DFT results

* NbV4Pt5(101) surface (P4/mmm), 10.7 Å thick: r2SCAN+SOC computed band gap 0.0 eV
* Zr6NO (R-3), neutral Zr vacancy, 32-atom cell: BLYP density of states within about 0.4 eV of the Fermi level 0.825 states/eV per atom
* TiCo2Al2 (R3m), (11-20) surface, 6.9 Å film: DFT-r2SCAN (remark: doubtful: the cells may differ in a second way, such as a distortion that only some of them made, so their differences needn't come from the stated change) net moment 0.3 μB/atom
* Lu2Ge2O7 (C2/m): DFT-HSE06 computed band gap 5.7 eV